First-principles data

PBEsol at r2SCAN's lattice gives the C_O–C_O center in monoclinic hafnium(IV) oxide (C1-symmetry pair on oxygen sites with coordination numbers 4 and 3, Q = -2 e) a bond length C-C (at the defect) of 1.539 Å.
r²SCAN gives the point defect Cᵢ in 4H-carborundum (4H structure, charge state -2, defect point group C1) a bond length C-C (at the defect) of 1.472 Å and a net spin moment of 0 μB.
PBEsol at r2SCAN's lattice gives C on N's site next to C on Si's site in β-Si3N4 [P63/m] (charge -3, C1 symmetry) (remark: further local modes may be missing) a bond length C-C (at the defect) of 1.377 Å.
r2SCAN+rVV10 gives a C atom (in C8H11O2Si; bonded to 2 C and Si) of the adsorbed product of the step Si-H* + SiPh(OMe)3 → Si-SiPh(OMe)2* + MeOH on Si(100)-(2×1) with the dangling bond of every dimer atom saturated by one H (at a coverage of 0.85/nm²) (remark: the product may have lower forms) a bond length C-C of 1.40 Å, a bond length C-Si of 1.86 Å and a height above the adsorbate-free surface's top heavy atom of 3.4 Å.